* Ru(EtCp)2 adsorbed on bare NiSi(010), in the setting Pnma, whose b is the shortest axis, coverage 0.44 per nm², intact: r2SCAN+rVV10 (remark: partly dissociated, with a bond stretched by over 18%; the thin slab distorts; the surface is metastable, as it has a lower form) minimum Ru-Ni distance between adsorbate Ru and surface Ni 2.95 angstrom, minimum Ru-Si distance between adsorbate Ru and surface Si 2.34 angstrom, minimum C-Ni distance between adsorbate C and surface Ni 2.32 angstrom, minimum C-Si distance between adsorbate C and surface Si 1.97 angstrom, largest change in Ru-C bond length on adsorption 2.275 angstrom, largest change in d(C–C) from the free to the adsorbed molecule 0.079 angstrom